Calculated properties

Crystal & Symmetry & Theory & Result \\
\hline
Rb2NaLuF6 & Fm-3m & PBE & theoretical minimum direct band gap 5.77 eV \\
FrNiO & Cmcm & r2SCAN & theoretical minimum direct band gap 0.41 eV \\
Ba$_{2}$PbWO$_{6}$ & I4/m & HSE06 & theoretical minimum direct band gap 3.14 eV; mass density 7.88 g/cm3; energy relative to the most stable decomposition products 72 meV atom⁻¹ \\
Li$_{2}$AuAs & P3$_{1}$21 & r2SCAN & theoretical minimum direct band gap 1.28 eV \\